First-principles data

Compound; Space group; observed; Method; Result
Cs2PdCl4; P4/mmm; density = 3.39 g/cm³ (tetragonal); r²SCAN+rVV10; "density 3.39 g/cm³; energy relative to competing phases 8 meV/atom; E_coh per atom 3.30 eV per atom"
Sc4Pt3; #123; -; r²SCAN; "density 9.21 g/cm³; energy relative to competing phases 93 meV/atom; E_coh per atom 5.85 eV per atom; DOS(E_F) 0.92 per eV per atom"
HgPdCl6; #148; -; r²SCAN+rVV10; "density 4.75 g/cm³; energy relative to competing phases -9 meV/atom; E_coh per atom 2.28 eV per atom"
Ca2Si (dicalcium silicide); #164; Ca2Si (Pnma): density = 2.12 g/cm³ (X-ray density); HSE06+D3; "density 2.21 g/cm³; energy relative to competing phases 346 meV/atom"
RuOCl2; #71; -; rev-vdW-DF2; "density 4.25 g/cm³; energy relative to competing phases -53 meV/atom"
YMgPd2; #225; -; GGA-PBEsol; "density 7.33 g/cm³; DOS(E_F) 0.52 per eV per atom"
LuI2Br; #12; -; r²SCAN+rVV10; "density 5.45 g/cm³; energy relative to competing phases 9 meV/atom; E_coh per atom 3.95 eV per atom"
Ta2WB2; P4/mbm; -; r²SCAN; "density 15.50 g/cm³; energy relative to competing phases -24 meV/atom; E_coh per atom 7.98 eV per atom; DOS(E_F) 0.19 per eV per atom"
Th2SbP; R-3m; -; r²SCAN; "density 8.93 g/cm³; energy relative to competing phases -10 meV/atom; E_coh per atom 5.88 eV per atom; DOS(E_F) 0.36 per eV per atom"
BaAl2O4; R3; BaAl2O4 (P63): density = 3.99 g/cm³; r²SCAN; "density 3.80 g/cm³; energy relative to competing phases 64 meV/atom; E_coh per atom 6.20 eV per atom"
In5Sb; Cmmm; -; r²SCAN+rVV10; "density 7.28 g/cm³; energy relative to competing phases 96 meV/atom; E_coh per atom 2.64 eV per atom; DOS(E_F) 0.47 per eV per atom"
Li5Cu2Si2; #164; -; r²SCAN; "density 3.01 g/cm³; energy relative to competing phases -19 meV/atom; E_coh per atom 3.06 eV per atom; DOS(E_F) 0.13 per eV per atom"
LaLuSe3; #62; -; r²SCAN; "density 6.65 g/cm³; E_coh per atom 5.40 eV per atom"
KBH4 (potassium tetrahydridoborate); #115; KBH4 (Fm-3m): density = 1.17 g/cm³; r²SCAN; "density 1.25 g/cm³; energy relative to competing phases 68 meV/atom; E_coh per atom 3.12 eV per atom"
ICl3 (iodine(III) chloride); #2; density = 3117 kg/m³ (288 K); r²SCAN+rVV10; "density 3.27 g/cm³; energy relative to competing phases -79 meV/atom; E_coh per atom 1.70 eV per atom"
K2Ti(BO3)2; #166; -; r²SCAN; "density 3.11 g/cm³; energy relative to competing phases 3 meV/atom; E_coh per atom 5.97 eV per atom"